Q: What does rev-vdW-DF2 give for CoO(tmeda) adsorbed on Co(0001) (tmeda: tetramethylethylenediamine)?
A: The sum of net atomic Bader charges over the adsorbate is -0.28 e, the ΔΦ (after minus before adsorption) at one adsorbate per 1.33 nm² is -1.76 eV and the highest unscaled harmonic adsorbate frequency ω_max is 3030 cm-1.

Q: What does r2SCAN+rVV10 give for atomic O adsorbed on TiN(111), with a full layer of O in the places of the next N, and H on one O in three (coverage of 1.08 × 10¹⁴ cm⁻²) (remark: an idealized termination; a bond of the surface opens)?
A: The adsorbate charge state from Bader charge analysis (net charge, electron gain negative) is -1.24 e, the adsorption-induced work function change is 0.16 eV and the absolute Hirshfeld spin moment of the adsorbate is 0.00 μ_B.

Task: estimate the r2SCAN+rVV10 result for atomic I adsorbed on hydroxylated α-Al2O3(0001), with 15.3 bridging OH per nm² (coverage of 0.73 × 10¹⁴ cm⁻²).
Answer: adsorbate charge state from Bader charge analysis (net charge, electron gain negative) -0.17 e, adsorbate-induced shift of the vacuum level 0.52 eV and absolute Hirshfeld spin moment of the adsorbate 0.71 μ_B

Q: What does r2SCAN+rVV10 give for SiH4 adsorbed on α-quartz SiO2(0001) with 9.7 F per nm² (coverage 0.70 per nm², intact)?
A: The adsorbate charge state from Bader charge analysis (net charge, electron gain negative) is 0.02 e and the adsorbate-induced shift of the vacuum level is -0.02 eV.

Task: estimate the r2SCAN+rVV10 result for EtCOOH adsorbed on amorphous HfO2 with 6.7 OH per nm² (0.84 intact molecules per nm²) (remark: one small patch, and a learned potential made the glass).
Answer: adsorbate charge state from Bader charge analysis (net charge, electron gain negative) -0.03 e and adsorbate-induced shift of the vacuum level -0.17 eV

Q: What does rev-vdW-DF2 give for ZnO* on Mo(110) (remark: some starts fell apart, so it may be short-lived)?
A: The sum of net atomic Bader charges over the adsorbate is -0.70 e, the ΔΦ (after minus before adsorption) at one adsorbate per 1.12 nm² is -0.07 eV and the highest unscaled harmonic adsorbate frequency ω_max is 675 cm-1.

Q: What does rev-vdW-DF2 give for NbI adsorbed on Si-terminated NbSi2(10-12)?
A: The sum of net atomic Bader charges over the adsorbate is 0.49 e, the ΔΦ (after minus before adsorption) at one adsorbate per 1.53 nm² is 0.10 eV and the highest unscaled harmonic adsorbate frequency ω_max is 265 cm-1.

Q: What does r2SCAN+rVV10 give for RuCp2 adsorbed on bare Ir(111) (coverage 0.98 per nm², intact) (remark: partly dissociated, with a bond stretched by over 18%; at best metastable, as a reacted form is lower in r2SCAN+rVV10)?
A: The adsorbate charge state from Bader charge analysis (net charge, electron gain negative) is -0.05 e and the adsorption-induced work function change is -1.77 eV.